Simulation summary

crystal	symmetry	functional	result
Na3NpV2S6	C2/m	r2SCAN	neptunium site moment 3.12 Bohr magnetons; vanadium site moment 2.03 Bohr magnetons
ScTiNi14	P4/mmm	r2SCAN	scandium site moment -0.09 Bohr magnetons; titanium site moment -0.19 Bohr magnetons
Co2IrNi9	P4/mmm, #123	r2SCAN	cobalt site moment 2.05 Bohr magnetons; iridium site moment 0.73 Bohr magnetons
FeIrNpU	F-43m, #216	r2SCAN	uranium site moment 1.21 Bohr magnetons; neptunium site moment 3.02 Bohr magnetons; iron site moment -2.68 Bohr magnetons; iridium site moment -0.25 Bohr magnetons
Fe8Al2Si	C2/m	r2SCAN	aluminum site moment -0.11 Bohr magnetons; silicon site moment -0.10 Bohr magnetons
AgMn2Zr3	P4/mmm, #123	r2SCAN	manganese site moment 3.71 Bohr magnetons
Li8O6Sc	R-3, #148	r2SCAN	oxygen site moment 0.15 Bohr magnetons
CaNiP2V	I-4m2, #119	r2SCAN	vanadium site moment 1.13 Bohr magnetons; nickel site moment -0.16 Bohr magnetons; phosphorus site moment -0.07 Bohr magnetons
C30H24Cl2CuN4O2	P-1, #2	r2SCAN+rVV10	copper site moment 0.58 Bohr magnetons; chlorine site moment 0.09 Bohr magnetons
TlBaCeBr6	P-31c	r2SCAN+U	cerium site moment 1.01 Bohr magnetons
CuF12K4Mg3	I4/mmm, #139	r2SCAN+U	copper site moment 0.83 Bohr magnetons
Bi2MoNpO8	C2/m, #12	r2SCAN+U	neptunium site moment 1.13 Bohr magnetons; molybdenum site moment 1.09 Bohr magnetons